r2SCAN+U shifted to the HSE06 gap gives CaVSiO5 [C2/c] a refractive index in the long-wavelength limit of 2.00, an ion-clamped dielectric constant of 3.99, a refractive index n (λ = 589 nm) of 2.08, a static electronic birefringence of 0.297, a birefringence Δn at 589 nm of 0.378 and a direct absorption onset at α = 1 μm⁻¹ of 2.69 eV.